Simulation summary

At the transition-state theory on ωB97M-V//r²SCAN+rVV10 level, the reaction O-H* + Ti(NMe2)4 → O-Ti(NMe2)3* + HNMe2 (Ti(NMe2)4 = tetrakis(dimethylamido)titanium) at a full inhibitor layer of bis(dimethylamino)dimethylsilane (bound by SiMe2(NMe2)2 + H* → SiC4H12N* + C2H7N; 2.1 per nm²) on amorphous SiO2 film surface with an areal OH density of 4.1/nm² (1.45 nm² cell, gas at 10 Pa) (remark: not checked against measurements; an unconfirmed saddle; one patch of a glass that a learned potential made; the slab has a lower form; with estimated vibrations) shows a log10 of the net rate per site in s⁻¹, ignoring competing reactions (150 °C) of -0.3, a log10 of the net rate per site in s⁻¹, ignoring competing reactions (250 °C) of -1.0 and a log10 of the net rate per site in s⁻¹, ignoring competing reactions (350 °C) of -1.4.

According to transition-state theory on ωB97M-V//r²SCAN+rVV10, the reaction [C5HF6O2]* + MoO2Cl2 → Cl* + [C5HF6O2]MoO2Cl at a full inhibitor layer of hexafluoroacetylacetone (enol) (bound by Hhfac + OH* → C5HO2F6* + H2O; 2.7 per nm²), less one molecule per cell, on amorphous Al2O3 with 7.2 OH per nm² (1.11 nm² cell, gas at 10 Pa) (remark: not checked against measurements; from a constrained structure, not a true saddle; one patch of a glass that a learned potential made; the constraint may raise the top; the products lie above the transition state; the slab has a lower form; with estimated vibrations) has a log10 of the net rate per site in s⁻¹, ignoring competing reactions (250 °C) of -6.9, a log10 of the net rate per site in s⁻¹, ignoring competing reactions (400 °C) of -5.9 and a log10 of the net rate per site in s⁻¹, ignoring competing reactions (550 °C) of -5.3.

At the transition-state theory on rev-vdW-DF2//r²SCAN+rVV10 level, the reaction [C5H7O2]* + Ru(chd)(CO)3 → [C5H7O2]Ru(chd)(CO)2* + CO (Ru(chd)(CO)3 = tricarbonyl(1,3-cyclohexadiene)ruthenium) at a full inhibitor layer of acetylacetone (enol) (bound by Hacac → C5H7O2* + ½ H2; 2.5 per nm²), less one molecule per cell, on bare Ru(0001) (1.57 nm² cell, gas at 10 Pa) (remark: not checked against measurements; an unconfirmed saddle; the product can fall back, so it assumes a further step that takes 1 s; with estimated vibrations) shows a log10 of the net rate per site in s⁻¹, ignoring competing reactions (150 °C) of -19.2, a log10 of the net rate per site in s⁻¹, ignoring competing reactions (250 °C) of -15.4 and a log10 of the net rate per site in s⁻¹, ignoring competing reactions (350 °C) of -10.8.

At the transition-state theory on rev-vdW-DF2//r²SCAN+rVV10 level, the reaction N-H* + Ru(tmm)(CO)3 → N-Ru(CO)3(tmm·H)* (Ru(tmm)(CO)3 = tricarbonyl(trimethylenemethane)ruthenium) at a full inhibitor layer of HCOOH (bound by HCOOH + NH2* → CHO2* + NH3; 4.3 per nm²) on amorphous Si3N4 film surface with NH2 and NH site densities of 4.3 and 4.3 nm⁻², respectively (1.16 nm² cell, gas at 10 Pa) (remark: not checked against measurements; from a constrained structure, not a true saddle; its edge-sharing tetrahedra may be unusually reactive; one patch of a glass that a learned potential made; the product can fall back, so it assumes a further step that takes 1 s; the slab has a lower form; the true top may be higher; with estimated vibrations) shows a log10 of the net rate per site in s⁻¹, ignoring competing reactions (150 °C) of -13.6, a log10 of the net rate per site in s⁻¹, ignoring competing reactions (250 °C) of -13.6 and a log10 of the net rate per site in s⁻¹, ignoring competing reactions (350 °C) of -13.6.

At the transition-state theory on optB88-vdW//r²SCAN+rVV10 level, the reaction O-H* + Ru(EtCp)2 → O-Ru(EtCp)* + EtCpH (Ru(EtCp)2 = bis(ethylcyclopentadienyl)ruthenium) at a full inhibitor layer of (dimethylamino)trimethylsilane (bound by SiMe3(NMe2) + H* → SiC3H9* + C2H7N; 2.5 per nm²), less one molecule per cell, on amorphous HfO2 film surface with an areal OH density of 6.7/nm² (1.19 nm² cell, gas at 10 Pa) (remark: not checked against measurements; from a constrained structure, not a true saddle; one patch of a glass that a learned potential made; with estimated vibrations) shows a log10 of the net rate per site in s⁻¹, ignoring competing reactions (150 °C) of -15.0, a log10 of the net rate per site in s⁻¹, ignoring competing reactions (250 °C) of -12.1 and a log10 of the net rate per site in s⁻¹, ignoring competing reactions (350 °C) of -10.5.

According to transition-state theory on rev-vdW-DF2//r²SCAN+rVV10, the reaction [C5H14NSi]* + Ta(NtBu)(NMe2)3 → NMe2* + [C5H14NSi]Ta(NtBu)(NMe2)2* (Ta(NtBu)(NMe2)3 = (tert-butylimido)tris(dimethylamido)tantalum) at a full inhibitor layer of (dimethylamino)trimethylsilane (bound by SiMe3(NMe2) → SiC5H14N* + ½ H2; 2.0 per nm²) on clean (110) facet of W (1.48 nm² cell, gas at 10 Pa) (remark: not checked against measurements; from a constrained structure, not a true saddle; the final products' energy is unknown; with estimated vibrations) has a log10 of the net rate per site in s⁻¹, ignoring competing reactions (150 °C) of -32.4, a log10 of the net rate per site in s⁻¹, ignoring competing reactions (250 °C) of -27.5 and a log10 of the net rate per site in s⁻¹, ignoring competing reactions (350 °C) of -24.2.